When Mn on the Sc site (Mn_Sc) in AlB2-type scandium diboride (1 in 8) is calculated with GGA-PBEsol, the DOS near E_F (about ±0.4 eV) is 0.254 states/eV per atom, the spin polarization P close to the Fermi level is -3.14 % and the maximum spin magnetic moment on a single atom is 0.786 Bohr magnetons.

We ran SevenNet-l3i5 (machine-learned potential) on CuPt3Mn (Cmcm, orthorhombic) (remark: not the ground state) and found that its lowest optical phonon frequency at Γ (imaginary shown as negative) is 69.07 cm^-1.

When the (10-11) surface of KSnF3 (R-3) (5.3 Å film) is calculated with SevenNet-0 (machine-learned potential), the E_surf is 0.3 J/m^2.

We ran r²SCAN on a neutral Hf monovacancy (V_Hf) (next to 6 N) in AlHf3CN (P-3m1, trigonal) (48-atom cell) and found that its DOS near E_F (about ±0.4 eV) is 0.308 states/eV per atom.

We ran GGA-PBEsol on Sn2Pt4YCa(11-20) (P-6m2, hexagonal) (4.5 Å film) (remark: doubtful) and found that its DOS near E_F (about ±0.2 eV) is 0.600 states/eV per atom.

When Zn substituting for Ga in Nb2GaC MAX phase (P63/mmc) (1 in 8) is calculated with r²SCAN+D3(BJ), the DOS near E_F (about ±0.4 eV) is 0.380 states/eV per atom.

We ran r²SCAN on PbNiF6(10-10) (R-3, rhombohedral) (4.5 Å film) and found that its E_surf is 0.4 J/m^2.

We ran r²SCAN+rVV10 on Na on the Ge site (Na_Ge) (6-fold site) in cubic spinel trigermanium tetranitride (1 in 12) and found that its net spin magnetisation per cell is 3 Bohr magnetons and its maximum spin magnetic moment on a single atom is 0.404 Bohr magnetons.

When antifluorite magnesium methanide(1 1 0) (15.3 Å film) is calculated with HSE, the electron affinity χ is 3.0 eV.

When ordered TiGe0.5Si1.5(1 1 0) (Pmm2, orthorhombic) (4.5 Å film) is calculated with r²SCAN, the DOS near E_F (about ±0.2 eV) is 0.535 states/eV per atom.

We ran GGA-PBEsol on the (100) surface of Pd8AgZn2 (C2/m) (6.5 Å film) (remark: doubtful: the average over energy may be far from the value at the Fermi level itself, and can even change the other way) and found that its DOS near E_F (about ±0.2 eV) is 0.978 states/eV per atom.

We ran GGA-PBEsol on AlNi2Mg(1 1 0) (Fm-3m, cubic) (4.1 Å film) and found that its workfunction is 3.9 eV.